Computed values

Formula, Space group, System, Functional, Remark, Result
YCo2Ge2, P4/nmm, "(100) surface, 8.0 Å film", SG4, -, surface formation energy 1.71 J m⁻²
Ba2LaRuO6, P-1, "Sr substituting for Ba, 1 in 6", AM05, not the ground state, total spin moment per cell 8.971 μ_B; largest local magnetic moment (spin contribution) 1.856 μ_B
Hf₂Zr₇ (101̄0), P6̄2m, 7.5 Å film, r2SCAN, -, WF 4.11 eV
C₃GeSi₂, Cm, -, PBEsol, -, calculated band gap 0.26 eV
Pt₇Sn₃ (110), C2/m, 7.6 Å film, r2SCAN, -, WF 4.96 eV
magnesium methanide (111), Fm3̄m, 12.5 Å film, HSE06, -, calculated lowest direct bandgap 1.373 eV
AuNi₅, Cmmm, -, PBEsol, -, incompressibility 216 GPa
Ag₂AsBa₂Sb (112̄0), P6̄m2, 4.7 Å film, SG4, -, electron affinity 2.57 eV
Sb₄Ta₅, I4/m, "neutral Ta-on-Sb antisite (Ta_{Sb}), 27-atom cell, Sb-rich", PET-MAD-S 1.6 (machine-learned potential), -, ΔEf 2.49 eV
iron diantimonide (010), Pnnm, 6.4 Å film, PBEsol, -, WF 4.70 eV
IrNb (100), Pmma, 13.7 Å film, HSE06, doubtful: it includes the strain energy of another functional's geometry, surface formation energy 2.25 J m⁻²
AlN₂Ta, P3m1, -, PET-OMat-S (machine-learned potential), -, C44 101.3 GPa; νH 0.301; longitudinal wave velocity of the polycrystalline aggregate 6.510 km s⁻¹; vt (polycrystal) 3.471 km s⁻¹; Debye temperature from elastic constants 506.0 K
ZnV2O4, R3m, "neutral V-on-Zn antisite (6-fold site), 28-atom cell, from the pure elements", r2SCAN, "doubtful: the run may have ended in a false, metastable or unconverged electronic or spin state", ΔEf -1.92 eV
Al₆As₃P₂Sb, P3m1, "Se-for-As substitution (Se_{As}) (site 3 of 3), 1 in 12", HSE06, -, substitutional energy 0.74 eV
Au₂BiY₂ (100), P4/mbm, 11.8 Å film, EV93, -, calculated band gap 0.00 eV
Co₂NiSe₄ (010), C2/m, 7.1 Å film, PBEsol, -, surface formation energy 0.80 J m⁻²
CdSnTe₄Zn₂ (100), I4̄, 9.8 Å film, PET-OMat-S (machine-learned potential), -, surface formation energy 0.24 J m⁻²
Cu₄Ir₂NiRu₅, Cm, -, MACE-MPA-0 (machine-learned potential), -, formation energy 0.12 eV/atom
Br₇Mn₂Rb₃ (100), I4/mmm, 7.9 Å film, HSE06, not the ground state, surface formation energy 0.14 J m⁻²
MnAl12, Im-3, "Sn substituting for Al, 1 in 24", HISS, -, mean density of states in a window of roughly ±0.4 eV centred on EF 0.218 states/eV per atom
beta-NaFeO2-type magnesium silicon nitride, -, "Na-for-Mg substitution (Na_{Mg}), 1 in 8", r2SCAN, -, cell length a 5.292 Å; unit-cell parameter b 6.491 Å; lattice constant c 5.019 Å; mean distance between the dopant and its 4 nearest neighbours 2.294 Å; change in average atomic volume 1.646 %
CNTaW (112̄0), P6̄m2, 7.3 Å film, MGGAC, -, WF 4.74 eV
Al₄Ga₃P₃Sb₄, Cm, "neutral vacancy on the Sb sublattice (V_{Sb}) (site 1 of 4), 42-atom cell, from the pure elements", PBEsol, doubtful, ΔEf 2.70 eV
ThSi2-type yttrium disilicide (110), -, 5.5 Å film, rev-vdW-DF2, -, mean density of states in a window of roughly ±0.2 eV centred on EF 0.449 states/eV per atom